At the BEEF-vdW level, the (110) surface of Sc2RuZn2 (I4/mmm, No. 139) (6.8 Å thick film) (remark: doubtful) shows a density of states within about 0.2 eV of the Fermi level of 0.632 states/eV per atom.
According to r2SCAN+rVV10, the (11-20) surface of CrMo2CN2 (P-6m2) (4.2 Å film) has a density of states within about 0.2 eV of the Fermi level of 0.669 states/eV per atom.